We ran HSE on the Ge(Si)-Cuᵢ complex in Si (charge 0, spin 1/2, about C2v symmetry, nucleus: Si with 4 Si at 2.35 to 2.39 Å and 1 Cu at 2.42 Å, 2.42 Å from the atom with the most spin, mean of 2 alike) (remark: probably depends on the cell's size; the isotropic part lacks core polarization) and found that its ²⁹Si isotropic hyperfine coupling constant is -28.9 MHz and its anisotropic part b of the silicon-29 hyperfine interaction (where A∥ = a + 2b) is 0.41 MHz.
When the Cl(C)-Si(C) complex in 4H-SiC (4H polytype, charge +2, spin 1/2, on the hexagonal site of C and the quasi-cubic site of C, about Cs symmetry, nucleus: Si with 4 C at 1.88 to 1.89 Å and 1 Si at 2.64 Å, 2.64 Å from the atom with the most spin, mean of 2 alike) is calculated with HSE (remark: the isotropic part lacks core polarization), the ²⁹Si isotropic hyperfine coupling constant is -31.3 MHz and the anisotropic part b of the silicon-29 hyperfine interaction (where A∥ = a + 2b) is -0.75 MHz.